{"compound": "ScRuPtAl", "space_group": "F-43m", "method": "r2SCAN meta-GGA", "interband ε2 (3 eV)": 13, "interband ε2 (5 eV)": 14}
{"compound": "ZrAsO4", "space_group": "Cm", "method": "r2SCAN meta-GGA", "mean Bader charge (Zr) [e]": 2.73, "mean Bader charge (As) [e]": 2.35, "mean Bader charge (O) [e]": -1.27}